First-principles data

HSE06 gives neutral antisite cobalt on the tellurium sublattice (Co<sub>Te</sub>) in La<sub>6</sub>CoTe<sub>2</sub> [P31m] (27-atom cell, from the pure elements) (remark: doubtful: it includes the strain energy of another functional's geometry) an E<sub>f</sub> of 5.56 eV.

rev-vdW-DF2 predicts that neutral antisite tantalum on the tungsten sublattice (Ta<sub>W</sub>) (site 3 of 3) in TaW<sub>3</sub>Se<sub>8</sub> [Pmm2] (24-atom cell, from the pure elements) has an E<sub>f</sub> of -0.71 eV.

r²SCAN+rVV10 predicts that a neutral boron interstitial (B<sub>i</sub>) in NiAgCu<sub>6</sub> [Pm] (32-atom cell, from the pure elements) (remark: doubtful: it includes the strain energy of another functional's geometry) has an E<sub>f</sub> of 0.75 eV.

r²SCAN+rVV10 gives a neutral missing titanium atom (v<sub>Ti</sub>) in TiCo<sub>2</sub>Pt [P4/mmm] (32-atom cell, from the pure elements) (remark: doubtful: the cells may be in different spin or electronic states, so their differences needn't come from the stated change) an E<sub>f</sub> of 1.56 eV.

PBEsol predicts that a neutral Al-on-In antisite (site 1 of 2) in In2AlN3 [P63mc] (48-atom cell, from the pure elements) has an E<sub>f</sub> of -2.93 eV.

r²SCAN+rVV10 gives a neutral missing antimony atom (v<sub>Sb</sub>) in Ni<sub>9</sub>Zn<sub>2</sub>Sb [P4/mmm] (48-atom cell, from the pure elements) (remark: doubtful: it includes the strain energy of another functional's geometry) an E<sub>f</sub> of 2.89 eV.

PET-OMat-S+D3(BJ) (machine-learned potential) gives a neutral Cl vacancy in PbFCl-type CaHCl [P4/nmm] (48-atom cell, from the pure elements) an E<sub>f</sub> of 4.55 eV.

PBEsol gives a neutral N vacancy in MgBe2N2 [P-3m1] (45-atom cell, from the pure elements) an E<sub>f</sub> of 6.15 eV.

PET-MAD-S 1.6 (machine-learned potential) predicts that a neutral missing platinum atom (v<sub>Pt</sub>) (site 1 of 3) in Sn<sub>2</sub>Pt<sub>3</sub>S<sub>3</sub>Se<sub>7</sub> [P3m1] (45-atom cell, from the pure elements) (remark: doubtful: it includes the strain energy of another functional's geometry) has an E<sub>f</sub> of 4.29 eV.

r2SCAN gives a neutral Sr vacancy in SrHfZr2N4 [R3m] (32-atom cell, from the pure elements) an E<sub>f</sub> of 1.03 eV.

HSE06 gives a neutral missing vanadium atom (Va<sub>V</sub>) (site 5 of 5) in V<sub>12</sub>CuGe<sub>3</sub> [Pmmm] (32-atom cell, from the pure elements) (remark: doubtful: it includes the strain energy of another functional's geometry) an E<sub>f</sub> of 2.28 eV.

PET-OMat-S (machine-learned potential) gives a neutral missing selenium atom (v<sub>Se</sub>) in W<sub>3</sub>MoS<sub>6</sub>Se<sub>2</sub> [P-6m2] (36-atom cell, from the pure elements) (remark: doubtful: it includes the strain energy of another functional's geometry) an E<sub>f</sub> of 2.53 eV.

HSE06 predicts that a neutral Al vacancy (12-fold site) in PdAl6Ge2 [P31m] (27-atom cell, from the pure elements) (remark: doubtful: it includes the strain energy of another functional's geometry) has an E<sub>f</sub> of 0.24 eV.

MS-PBEl gives a neutral hydrogen interstitial (H<sub>i</sub>) in RuSn [Pm-3m] (32-atom cell, Sn-rich) (remark: doubtful: it includes the strain energy of another functional's geometry) an E<sub>f</sub> of 1.38 eV.

vdW-DF3-opt1 gives a neutral Ge vacancy (site 3 of 4) in SnSi5C2Ge4 [P3m1] (36-atom cell, from the pure elements) (remark: doubtful: it includes the strain energy of another functional's geometry) an E<sub>f</sub> of 1.71 eV.

r²SCAN+D4 gives a neutral missing cadmium atom (v<sub>Cd</sub>) (site 4 of 4) in Cd<sub>4</sub>ZnSe<sub>2</sub>Te<sub>3</sub> [Imm2] (30-atom cell, from the pure elements) (remark: doubtful: it includes the strain energy of another functional's geometry) an E<sub>f</sub> of 3.27 eV.

r2SCAN predicts that neutral antisite aluminum on the platinum sublattice (Al<sub>Pt</sub>) in Ba<sub>2</sub>Pt<sub>6</sub>AlP [R-3m] (30-atom cell, from the pure elements) has an E<sub>f</sub> of 0.45 eV.

PBEsol predicts that a neutral missing fluorine atom (v<sub>F</sub>) (site 1 of 2) in CsPd<sub>2</sub>F<sub>5</sub> [C2/c] (32-atom cell, from the pure elements) has an E<sub>f</sub> of 2.33 eV.

PET-OMat-S (machine-learned potential) gives a neutral missing selenium atom (v<sub>Se</sub>) in Tl<sub>2</sub>SeCl<sub>2</sub>Br<sub>4</sub> [I4/m] (36-atom cell, from the pure elements) (remark: doubtful: the cell's symmetry or starting geometry may have kept it from a lower structure) an E<sub>f</sub> of 2.48 eV.

r²SCAN+D3(BJ)-ATM predicts that a neutral Ca vacancy (10-fold site) in Ca2Zn2As3 [P-1] (28-atom cell, from the pure elements) has an E<sub>f</sub> of 4.29 eV.

PET-OMAD-S (machine-learned potential) gives neutral antisite platinum on the aluminum sublattice (Pt<sub>Al</sub>) (site 1 of 5) in Pt<sub>3</sub>Cu<sub>2</sub>Al<sub>10</sub> [C2/m] (45-atom cell, from the pure elements) an E<sub>f</sub> of 1.07 eV.

LDA gives a neutral missing antimony atom (v<sub>Sb</sub>) in Hf<sub>3</sub>Zr<sub>3</sub>CoSb<sub>2</sub> [P-62m] (27-atom cell, from the pure elements) (remark: doubtful: it includes the strain energy of another functional's geometry) an E<sub>f</sub> of 4.66 eV.

PBEsol predicts that a neutral missing zinc atom (v<sub>Zn</sub>) (site 2 of 4) in HfZr<sub>3</sub>Zn<sub>8</sub> [P3m1] (36-atom cell, from the pure elements) has an E<sub>f</sub> of 2.10 eV.

r²SCAN+rVV10 predicts that neutral antisite gallium on the phosphorus sublattice (Ga<sub>P</sub>) in Ga<sub>4</sub>Al<sub>2</sub>PAs<sub>5</sub> [R3] (48-atom cell, from the pure elements) has an E<sub>f</sub> of 2.64 eV.